Computed values

Q: What does HSE06 on r2SCAN geometries give for an In atom (bonded to 5 O; to 6 O without the defect; 2.45 Å from the defect) at an O vacancy holding one H (charge +1; as H on metal; the missing O was bonded to 1 In, 1 Ga and 1 Zn; nearest metals Zn at 2.0 Å, Ga at 2.0 Å, In at 2.5 Å, Ga at 2.7 Å and Ga at 3.1 Å) in amorphous InGaZnO4 (remark: such values missed their lab check, which had only other elements; a learned potential made the glass)?
A: The quadrupole coupling C_Q of ¹¹⁵In is 262 MHz.

Q: What does r2SCAN with semicore states give for an In atom (bonded to 6 O at 2.13 to 2.50 Å) in amorphous InZnO_x (In/Zn = 1/1) (non-defective cell, melt-quench realization 1) (remark: such values missed their lab check, which had only other elements; a learned potential made the glass)?
A: The quadrupole coupling C_Q of ¹¹⁵In is -134 MHz.

Task: estimate the LAK on r2SCAN geometries result for an In atom (with a share of the trapped electrons; neighbours O at 2.09, 2.11, 2.16 and 2.30 Å; nearest metal In at 2.80 Å; 2.07 Å from the defect) at an O vacancy holding one H (charge -1; as H on metal; the missing O was bonded to 2 In and 1 Zn; nearest metals In at 1.7 Å, In at 2.1 Å, Zn at 2.1 Å, In at 3.4 Å and In at 3.5 Å) in a-In–Ga–Zn–O with cation ratio In:Ga:Zn = 4:2:3 (remark: such values missed their lab check, which had only other elements; a learned potential made the glass; metals trap two of the electrons, and in HSE06 such forms are almost never as stable as charge +1).
Answer: quadrupole coupling C_Q of ¹¹⁵In -215 MHz and field-gradient asymmetry η 0.49

Q: What does HSE06 on r2SCAN geometries give for an In atom (bonded to 5 O at 2.08 to 2.23 Å) in a-In–Ga–Zn–O with cation ratio In:Ga:Zn = 1:1:4 (non-defective cell, melt-quench realization 1) (remark: such values missed their lab check, which had only other elements; a learned potential made the glass)?
A: The quadrupole coupling C_Q of ¹¹⁵In is 171 MHz.

Q: What does r2SCAN give for an In atom (bonded to 6 O; to 5 O without the defect; 3.00 Å from the defect) at interstitial H (charge -1; as a hydroxyl; nearest metals In at 2.7 Å, In at 2.7 Å, In at 2.8 Å, In at 3.0 Å and In at 3.1 Å) in amorphous In2O3 (remark: such values missed their lab check, which had only other elements; a learned potential made the glass; it may ionize in a larger cell; metals trap two of the electrons, and in HSE06 such forms are almost never as stable as charge +1; the sign means little, as η is near 1)?
A: The quadrupole coupling C_Q of ¹¹⁵In is -234 MHz and the field-gradient asymmetry η is 0.91.

Task: estimate the LAK on r2SCAN geometries result for an In atom (bonded to 4 O; to 5 O without the defect; 3.04 Å from the defect) at an O vacancy (charge 0; the missing O was bonded to 4 In; nearest metals In at 2.0 Å, In at 2.0 Å, In at 2.5 Å, In at 3.0 Å and Zn at 3.4 Å) in amorphous In-Ga-Zn oxide (In:Ga:Zn = 10:1:1) (remark: such values missed their lab check, which had only other elements; a learned potential made the glass; it may ionize in a larger cell).
Answer: quadrupole coupling C_Q of ¹¹⁵In -321 MHz

Task: estimate the LAK on r2SCAN geometries result for an In atom (bonded to 5 O at 2.00 to 2.25 Å) in amorphous In-Ga oxide (In:Ga = 3:1) (defect-free, quenched sample 2) (remark: such values missed their lab check, which had only other elements; a learned potential made the glass).
Answer: quadrupole coupling C_Q of ¹¹⁵In -121 MHz

Task: estimate the r2SCAN result for an In atom (bonded to 6 O; 2.62 Å from the defect) at interstitial H (charge -1; as a hydroxyl; nearest metals Zn at 2.5 Å, In at 2.6 Å, Zn at 2.6 Å, Zn at 2.9 Å and Zn at 3.0 Å) in a-In–Ga–Zn–O with cation ratio In:Ga:Zn = 1:1:2 (remark: such values missed their lab check, which had only other elements; a learned potential made the glass; it may ionize in a larger cell; metals trap two of the electrons, and in HSE06 such forms are almost never as stable as charge +1; includes a lasting rearrangement of the glass).
Answer: quadrupole coupling C_Q of ¹¹⁵In -62 MHz and field-gradient asymmetry η 0.69

Q: What does LAK on r2SCAN geometries give for an In atom (bonded to 6 O; 3.98 Å from the defect) at an O vacancy holding one H (charge -1; as H on metal; the missing O was bonded to 2 Ga and 1 Zn; nearest metals Ga at 1.7 Å, Ga at 1.9 Å, Zn at 2.4 Å, Ga at 2.6 Å and Ga at 3.7 Å) in amorphous In-Ga-Zn oxide (In:Ga:Zn = 2:1:1) (remark: such values missed their lab check, which had only other elements; a learned potential made the glass; the structure isn't a minimum in HSE06; metals trap two of the electrons, and in HSE06 such forms are almost never as stable as charge +1)?
A: The quadrupole coupling C_Q of ¹¹⁵In is -125 MHz.

Q: What does r2SCAN give for an In atom (bonded to 5 O at 2.03 to 2.41 Å) in a-In–Ga–Zn–O with cation ratio In:Ga:Zn = 4:1:1 (non-defective cell, melt-quench realization 3) (remark: such values missed their lab check, which had only other elements; a learned potential made the glass)?
A: The quadrupole coupling C_Q of ¹¹⁵In is -326 MHz and the field-gradient asymmetry η is 0.62.

Task: estimate the r2SCAN result for an In atom (bonded to 6 O; 3.64 Å from the defect) at an O vacancy holding one H (charge +1; as H on metal; the missing O was bonded to 3 In and 1 Zn; nearest metals Zn at 1.6 Å, In at 2.1 Å, In at 2.6 Å, Zn at 3.0 Å and In at 3.0 Å) in a-In–Ga–Zn–O with cation ratio In:Ga:Zn = 5:1:3 (remark: such values missed their lab check, which had only other elements; a learned potential made the glass).
Answer: quadrupole coupling C_Q of ¹¹⁵In 206 MHz and field-gradient asymmetry η 0.73